Within r2SCAN on HSE06 geometries, the N$_{i}$–Al$_{Ga}$ complex in hexagonal GaN (charge 0, spin 1/2, about C1 symmetry, nucleus: N with 1 N at 1.36 Å, 2 Ga at 1.89 to 1.95 Å and 1 Al at 2.15 Å, part of the defect, 1.36 Å from the atom with the most spin) (remark: in a test radical the isotropic part was over 25% off the all-electron value) is found to have an a$_{iso}$(¹⁴N) of 15.8 MHz and a ¹⁴N anisotropic hyperfine constant b (A∥ = a + 2b) of 14.7 MHz. Within r2SCAN on HSE06 geometries, the Cu$_{Si}$ defect in Si$_2$N$_2$O (space group Cmc2$_1$, No. 36) (charge -1, spin 1, about C1 symmetry, nucleus: N with 2 Si at 1.67 Å and 1 Cu at 1.87 Å, 1.87 Å from the atom with the most spin) (remark: in a test radical the isotropic part was over 25% off the all-electron value) is found to have an a$_{iso}$(¹⁴N) of 9.28 MHz and a ¹⁴N anisotropic hyperfine constant b (A∥ = a + 2b) of 4.90 MHz.